Crystal  Case  Theory  Remark  Net Mo growth per cycle (400 °C) [atoms/nm²]
molybdenum thermal ALD on the Mo(110) surface by alternating Mo(C6H6)(CO)3 and O3 pulses  doses: 10 Pa for 2 s then 100 Pa for 10 s, with 5 s purges  a mean-field microkinetic model on rev-vdW-DF2 (worse than guessing on published processes)  this model missed its lab check; the model has no sink for the precursor's carbon, so any that stays limits growth; saturation is unsure, as dense layers rebuild the surface; unlimited, CVD-like growth from an endless supply of gas, with solid C favoured; the precursor alone deposits more if its residues can form a compound  71